a freestanding (001)-oriented antipolar Pbca ZrO$_{2}$ thin film with a thickness of 6 cation layers (both faces clean, 1 O vacancy and 2 substitutional Y (Zr site, mid-film) per 53 Å² cell, (hkl) in the 10.1 × 5.3 × 5.1 Å setting) was studied in r2SCAN on r2SCAN+rVV10 geometries (remark: not checked against measurements; the doped film is only metastable; includes a rearrangement of a face), where its doping reaction energy (reactant: bixbyite Y$_{2}$O$_{3}$, by-product: monoclinic ZrO$_{2}$) equals 0.282 eV per Y and its absolute difference in vacuum-level step between the doped and undoped films equals 0.42 eV.
Within r2SCAN+rVV10, an isolated slab with 6 metal-atom layers built from bulk ferroelectric Pca21 HfO$_{2}$ in the (100) orientation (polar axis c, 1×2 cell, bare, doped with 1 Y for Hf and 1 interstitial H per 51 Å² cell, dopants in the middle layers) (remark: not checked against measurements; the doped film is only metastable) is found to have an Y substitution energy, bixbyite Y$_{2}$O$_{3}$ and H$_{2}$O in, monoclinic HfO$_{2}$ out of 0.218 eV per Y and an absolute difference in vacuum-level step between the doped and undoped films of 0.24 eV.
an isolated slab with 6 metal-atom layers built from bulk ferroelectric Pca21 Hf$_{0.5}$Zr$_{0.5}$O$_{2}$ in the (010) orientation (polar axis c, Hf and Zr in alternate planes, 2×1 cell, bare, doped with 2 Y for Hf and 1 O vacancy per 53 Å² cell, dopants in the outermost cation layer) was studied in LDA on r2SCAN+rVV10 geometries (remark: not checked against measurements), where its doping reaction energy (reactant: bixbyite Y$_{2}$O$_{3}$, by-product: monoclinic HfO$_{2}$) equals -0.269 eV per Y and its E$_{vac}$ offset change vs. undoped film (dopant-side face − far face) equals -1.53 eV.